Within GGA-PBE, antifluorite Na2Te is found to have an a-axis lattice constant of 7.340 Å, a mass density of 2.916 g/cm^3, a mean nearest-neighbour (NN) spacing of 3.178 Å, a minimum first-shell distance around Na of 3.178 Å and a maximum first-shell bond length around sodium of 3.178 Å. In the lab, Na2Te (Fm-3m) shows a = 7.329 Å (antifluorite) and a density of 2.9 g/cm³.
Within GGA-PBE, tetragonal PbCdS2 (space group P4/mmm, tetragonal) is found to have an a-axis lattice constant of 4.077 Å, a c-axis lattice parameter of 5.759 Å, a mass density of 6.658 g/cm^3, a mean nearest-neighbour (NN) spacing of 2.879 Å, a minimum first-shell distance around Cd of 2.879 Å and a maximum first-shell bond length around cadmium of 2.883 Å.
Within GGA-PBE, Nb7Ni6 (space group R-3m) (+2% biaxial strain in the (0001) plane) is found to have an a-axis lattice constant of 5.026 Å, a c-axis lattice parameter of 26.52 Å, a mass density of 8.609 g/cm^3, a mean nearest-neighbour (NN) spacing of 2.572 Å, a minimum first-shell distance around Nb of 2.551 Å and a maximum first-shell bond length around niobium of 3.196 Å.
Within PBE+U, orthorhombic CaScMn2O6 (space group Pmn2_1, orthorhombic) is found to have an a-axis lattice constant of 7.519 Å, a unit-cell parameter b of 5.477 Å and a c-axis lattice parameter of 5.220 Å.